DFT results

Q: What does HSE12s+SOC give for AlIn$_{4}$Ir$_{4}$B (No. 12) (remark: doubtful: the cell and its end members may not have kept one structure)?
A: The energy of mixing ΔE$_{mix}$ (reference states: Ir$_{2}$In$_{2}$B and Ir$_{2}$In$_{2}$Al, both in space group Immm) is -28.57 meV atom⁻¹.